First-principles data

ScV₂Ga₄ in I4/mmm (at 8 GPa) was studied in PBEsol, where its DOS near EF (about ±0.2 eV) equals 0.500 states/eV per atom.
Within rev-vdW-DF2, ZrSe₂ in R3̄m (on the lattice of ZrS2) is found to have a DOS near EF (about ±0.2 eV) of 0.145 states/eV per atom.